Calculated properties

- SnSi2GeO8 (space group P2): DFT-PBEsol longitudinal sound speed in the polycrystalline material 8.660 km s⁻¹, transverse wave speed cT in a polycrystalline solid 4.794 km s⁻¹, θD from elastic constants 761.4 K
- SnGe2Si9 (space group P31m): MACE-MPA-0 (machine-learned potential) longitudinal sound speed in the polycrystalline material 6.660 km s⁻¹, transverse wave speed cT in a polycrystalline solid 3.780 km s⁻¹, θD from elastic constants 446.4 K
- Al3As2P (space group Cc): PET-OMat-S (machine-learned potential) longitudinal sound speed in the polycrystalline material 6.309 km s⁻¹, transverse wave speed cT in a polycrystalline solid 3.611 km s⁻¹, θD from elastic constants 422.5 K
- CoPdNi (space group P3m1): DFT-PBEsol longitudinal sound speed in the polycrystalline material 5.772 km s⁻¹, transverse wave speed cT in a polycrystalline solid 3.041 km s⁻¹, θD from elastic constants 442.2 K
- Al2Ga4P2As3Sb (space group Cm): GFN1-xTB (tight binding) longitudinal sound speed in the polycrystalline material 4.827 km s⁻¹, transverse wave speed cT in a polycrystalline solid 2.582 km s⁻¹, θD from elastic constants 300.1 K
- FePd (space group P63/mmc): DFT-PBEsol longitudinal sound speed in the polycrystalline material 5.413 km s⁻¹, transverse wave speed cT in a polycrystalline solid 2.811 km s⁻¹, θD from elastic constants 395.1 K
- Ta8BC3 (space group P422): DFT-PBEsol longitudinal sound speed in the polycrystalline material 5.538 km s⁻¹, transverse wave speed cT in a polycrystalline solid 3.141 km s⁻¹, θD from elastic constants 443.8 K
- zinc-blende GaSb (space group F-43m): DFT-PBEsol longitudinal sound speed in the polycrystalline material 4.072 km s⁻¹, transverse wave speed cT in a polycrystalline solid 2.350 km s⁻¹, θD from elastic constants 254.2 K; vs expt.: longitudinal speed of sound 4.3 km/s, transverse speed of sound 2.52 km/s, Debye temperature 265 K (bulk value)